- LuScInF7 in Amm2: BEEF-vdW calculated Eg (direct) 4.345 eV
- ZrSSe in P21/m, #11, under biaxial strain of +1.5% in the (100) plane, other dimensions fixed: optPBE-vdW E(ε) − E(0) 4.490 meV/atom, average in-plane stress (σxx + σyy)/2 (tensile > 0) 1.933 GPa
- GaAlIn2P2Sb2 in Pm, #6: HSE06 volume 27.1 A^3/atom
- Al2CoMo in P4/mmm, #123: r²SCAN (remark: not the ground state; doubtful) DOS near EF (about ±0.2 eV) 0.767 states/eV per atom, mean Fermi velocity ⟨vF⟩ 3.081 10⁵ m/s
- RbCrS2 in R3m, +1% biaxial strain in the (10-10) plane: SevenNet-l3i5 (machine-learned potential) volume 22.2 A^3/atom
- Mg2Cd4STe5 in P3m1, #156: PET-OMat-S+D3(BJ) (machine-learned potential) arithmetic mean of the Voigt and Reuss shear moduli 11.87 GPa, VRH-averaged elastic modulus E 32.41 GPa, C11 58.66 GPa, C12 31.33 GPa, C13 28.29 GPa, C33 68.32 GPa
- Zn3TeS2 in I212121: TM calculated band gap Eg 1.19 eV
- In2O3 in R-3: DD-r2SCANH calculated band gap Eg 3.70 eV; vs observed: In2O3 (bixbyite, Ia-3): band gap 2.93 eV
- Au2CaP in Cm, #8: rev-vdW-DF2 heat of formation -0.59 eV per atom
- AlBN2 in Pmn21, #31, under biaxial strain of +3% in the (100) plane, other dimensions fixed: HSE06+BSE binding energy of the lowest Q = 0 exciton 0.371 eV, BSE refractive index at 589 nm 2.252
- Ga4Co3Mn in P4/mmm, #123, [001] axis strained uniaxially by +1%: HISS DOS near EF (about ±0.2 eV) 0.199 states/eV per atom, spin polarisation in the vicinity of the Fermi level -12.46 %, largest atomic spin magnetic moment 4.381 μ_B, E(ε) − E(0) 5.948 meV/atom, uniaxial stress (+ tensile, − compressive) 0.738 GPa
- GaNb2Ta in P4/mmm, #123: WC heat of formation -0.22 eV per atom